First-principles data

Calculations on the complex formation equilibrium NH2OH + [Mn(H2O)6]²⁺ ⇌ [Mn(NH2OH)(H2O)5]²⁺ + H2O in aqueous medium (ligand, in any protonation state: hydroxylamine) with LC-ωPBE-D3(BJ)/SMD//B3LYP-D4 with no outer waters (remark: the same calculation in ωB97M-V/SMD missed its lab check; the method's mean absolute error on like measurements is 8.8 log units) yield a log10 of the binding constant at 25 °C of 0.9.
With ωB97M-V/C-PCM//B3LYP-D4 with no outer waters, we obtain for [Au(NH3)3(H2O)]³⁺ + NH3 ⇌ [Au(NH3)4]³⁺ + H2O in water (remark: the same calculation in ωB97M-V/SMD missed its lab check) a log10 of the binding constant at 25 °C of 18.5.
Calculations on the aqueous equilibrium [Cu(H2O)6]²⁺ + C6H5N3 ⇌ [Cu(C6H5N3)(H2O)5]²⁺ + H2O (ligand, in any protonation state: benzotriazole) with ωB97M-V/SMD//B3LYP-D4 with 12 explicit outer waters (remark: this method missed its lab check; the method's mean absolute error on like measurements is 1.8 log units) yield a log10 of the binding constant at 25 °C of 2.4 and a standard Gibbs energy of reaction at 25 °C of -13.8 kJ/mol.
With PBE0-D3(BJ)/SMD//B3LYP-D4 with 12 explicit outer waters, we obtain for [Pt(H2O)4]²⁺ + NO3⁻ = [Pt(NO3)(H2O)3]⁺ + H2O (aqueous) (ligand, in any protonation state: nitrate) (remark: the same calculation in ωB97M-V/SMD missed its lab check; the method's mean absolute error on like measurements is 2.2 log units) a log10 of the binding constant at 25 °C of 0.7.
Calculations on the aqueous complexation reaction [In(H2O)6]³⁺ + C4H2O4²⁻ = [In(C4H3O4)(OH)(H2O)4]⁺ + H2O (ligand, in any protonation state: maleate) with DLPNO-CCSD(T)/CBS//B3LYP-D4 plus ωB97M-V/SMD solvation with no outer waters (remark: the same calculation in ωB97M-V/SMD missed its lab check; the method's mean absolute error on like measurements is 9.5 log units) yield a log10 of the binding constant at 25 °C of 18.3.
With PBE0-D3(BJ)/SMD//B3LYP-D4 with 12 explicit outer waters, we obtain for the aqueous equilibrium [In(H2O)6]³⁺ + C3H6NO2⁻ ⇌ [In(C3H7NO2)(OH)(H2O)4]²⁺ + H2O (ligand, in any protonation state: β-alaninate) (remark: the same calculation in ωB97M-V/SMD missed its lab check; the method's mean absolute error on like measurements is 2.2 log units) a log10 of the binding constant at 25 °C of 9.7.
With r2SCAN-D4/SMD//B3LYP-D4 with 12 explicit outer waters, we obtain for the aqueous equilibrium [Pb(H2O)6]²⁺ + C6H4N3⁻ ⇌ [Pb(C6H4N3)(H2O)4]⁺ + 2 H2O (ligand, in any protonation state: benzotriazole) (remark: the same calculation in ωB97M-V/SMD missed its lab check; the method's mean absolute error on like measurements is 1.9 log units; a structure keeps a stray imaginary mode) a log10 of the binding constant at 25 °C of 3.0.
With r2SCAN-D4/SMD//B3LYP-D4 with no outer waters, we obtain for [Fe(H2O)6]³⁺ + CH3S⁻ ⇌ [Fe(CH3S)(H2O)5]²⁺ + H2O in water (ligand, in any protonation state: methanethiolate) (remark: the same calculation in ωB97M-V/SMD missed its lab check; the method's mean absolute error on like measurements is 8.8 log units; a ligand is largely a radical, so the oxidation state is only formal) a log10 of the binding constant at 25 °C of 32.1.
With PBE0-D3(BJ)/SMD//B3LYP-D4 with no outer waters, we obtain for [Mo(H2O)6]³⁺ + NH3 ⇌ [Mo(NH3)(H2O)5]³⁺ + H2O in water (remark: the same calculation in ωB97M-V/SMD missed its lab check; the method's mean absolute error on like measurements is 8.8 log units) a log10 of the binding constant at 25 °C of 9.1.
With ωB97M-V/SMD//B3LYP-D4 with no outer waters, we obtain for the aqueous equilibrium [In(H2O)6]³⁺ + CN⁻ ⇌ [In(CN)(H2O)6]²⁺ (ligand, in any protonation state: cyanide) (remark: this method missed its lab check; the method's mean absolute error on like measurements is 8.1 log units) a log10 of the binding constant at 25 °C of 12.4 and a standard Gibbs energy of reaction at 25 °C of -70.6 kJ/mol.
Calculations on [Ga(H2O)6]³⁺ + C6H5N3 ⇌ [Ga(C6H5N3)(H2O)5]³⁺ + H2O in water (ligand, in any protonation state: benzotriazole) with ωB97M-V/SMD//B3LYP-D4 with no outer waters (remark: this method missed its lab check; the method's mean absolute error on like measurements is 8.1 log units) yield a log10 of the binding constant at 25 °C of 0.9 and a standard Gibbs energy of reaction at 25 °C of -5.0 kJ/mol.
With ωB97M-V/SMD//B3LYP-D4 with 12 explicit outer waters, we obtain for the equilibrium [GeF4(H2O)2](aq) + F⁻(aq) ⇌ [GeF5(H2O)]⁻(aq) + H2O (remark: this method missed its lab check; the method's mean absolute error on like measurements is 1.8 log units) a log10 of the binding constant at 25 °C of 1.0 and a standard Gibbs energy of reaction at 25 °C of -5.8 kJ/mol.
Calculations on the solution equilibrium [In(H2O)6]^3+ + C6H12NO4^- <=> [In(C6H12NO4)(H2O)3]^2+ + 3 H2O with water as the solvent (ligand, in any protonation state: bicinate) with ωB97M-V/SMD//B3LYP-D4 with no outer waters (remark: this method missed its lab check; the method's mean absolute error on like measurements is 8.1 log units) yield a log10 of the binding constant at 25 °C of 22.5 and a standard Gibbs energy of reaction at 25 °C of -128.6 kJ/mol.
Calculations on the aqueous equilibrium [In(H2O)6]³⁺ + C10H12N2O8⁴⁻ ⇌ [In(C10H12N2O8)(H2O)2]⁻ + 4 H2O (ligand, in any protonation state: ethylenediaminetetraacetate) with ωB97M-V/SMD//B3LYP-D4 with no outer waters (remark: this method missed its lab check; the method's mean absolute error on like measurements is 8.1 log units) yield a log10 of the binding constant at 25 °C of 61.1 and a standard Gibbs energy of reaction at 25 °C of -348.9 kJ/mol.
With r2SCAN-D4/SMD//B3LYP-D4 with 12 explicit outer waters, we obtain for the equilibrium [SnF2(H2O)](aq) + F⁻(aq) ⇌ [SnF3]⁻(aq) + H2O (remark: the same calculation in ωB97M-V/SMD missed its lab check; the method's mean absolute error on like measurements is 1.9 log units) a log10 of the binding constant at 25 °C of 1.1.
With r2SCAN-D4/SMD//B3LYP-D4 with 12 explicit outer waters, we obtain for the aqueous equilibrium [Mg(H2O)6]²⁺ + HO2⁻ ⇌ [Mg(HO2)(H2O)5]⁺ + H2O (ligand, in any protonation state: peroxide) (remark: the same calculation in ωB97M-V/SMD missed its lab check; the method's mean absolute error on like measurements is 1.9 log units) a log10 of the binding constant at 25 °C of 2.7.
Calculations on the solution equilibrium [La(H2O)9]^3+ + HO2^- <=> [La(HO2)(H2O)7]^2+ + 2 H2O with water as the solvent (ligand, in any protonation state: peroxide) with ωB97M-V/C-PCM//B3LYP-D4 with no outer waters (remark: the same calculation in ωB97M-V/SMD missed its lab check) yield a log10 of the binding constant at 25 °C of 18.9.
Calculations on the displacement of 2 H2O from [Co(H2O)6]²⁺(aq) by C2H2O2S²⁻(aq) to form [Co(C2H2O2S)(H2O)4](aq) (ligand, in any protonation state: thioglycolate) with ωB97M-V/SMD//B3LYP-D4 with 12 explicit outer waters (remark: this method missed its lab check; the method's mean absolute error on like measurements is 1.8 log units) yield a log10 of the binding constant at 25 °C of 9.3 and a standard Gibbs energy of reaction at 25 °C of -53.1 kJ/mol.
With LC-ωPBE-D3(BJ)/SMD//B3LYP-D4 with no outer waters, we obtain for [Cu(H2O)6]²⁺ + NCS⁻ = [Cu(NCS)(H2O)5]⁺ + H2O (aqueous) (ligand, in any protonation state: thiocyanate) (remark: the same calculation in ωB97M-V/SMD missed its lab check; the method's mean absolute error on like measurements is 8.8 log units) a log10 of the binding constant at 25 °C of 9.2.
Calculations on the aqueous equilibrium [Pb(H2O)6]²⁺ + F⁻ ⇌ [PbF(H2O)3]⁺ + 3 H2O with PBE0-D3(BJ)/SMD//B3LYP-D4 with no outer waters (remark: the same calculation in ωB97M-V/SMD missed its lab check; the method's mean absolute error on like measurements is 8.8 log units) yield a log10 of the binding constant at 25 °C of 17.7.
With LC-ωPBE-D3(BJ)/SMD//B3LYP-D4 with no outer waters, we obtain for the displacement of 2 H2O from [Ni(H2O)6]²⁺(aq) by C6H4O2²⁻(aq) to form [Ni(C6H4O2)(H2O)4](aq) (ligand, in any protonation state: catecholate) (remark: the same calculation in ωB97M-V/SMD missed its lab check; the method's mean absolute error on like measurements is 8.8 log units; a structure keeps a stray imaginary mode) a log10 of the binding constant at 25 °C of 26.7.
Calculations on the aqueous equilibrium [HfF3(H2O)5]⁺ + F⁻ ⇌ [HfF4(H2O)2] + 3 H2O with ωB97M-V/C-PCM//B3LYP-D4 with no outer waters (remark: the same calculation in ωB97M-V/SMD missed its lab check; a structure keeps a stray imaginary mode) yield a log10 of the binding constant at 25 °C of 25.0.
With PBE0-D3(BJ)/SMD//B3LYP-D4 with 12 explicit outer waters, we obtain for [Ni(H2O)6]²⁺ + C2F3O2⁻ = [Ni(C2F3O2)(H2O)5]⁺ + H2O (aqueous) (ligand, in any protonation state: trifluoroacetate) (remark: the same calculation in ωB97M-V/SMD missed its lab check; the method's mean absolute error on like measurements is 2.2 log units) a log10 of the binding constant at 25 °C of 3.8.
With PBE0-D3(BJ)/SMD//B3LYP-D4 with no outer waters, we obtain for the reaction [Cu(H2O)4]⁺ + CHN4⁻ ⇌ [Cu(CHN4)(H2O)2] + 2 H2O in aqueous solution (ligand, in any protonation state: tetrazolate) (remark: the same calculation in ωB97M-V/SMD missed its lab check; the method's mean absolute error on like measurements is 8.8 log units; a structure keeps a stray imaginary mode) a log10 of the binding constant at 25 °C of 10.1.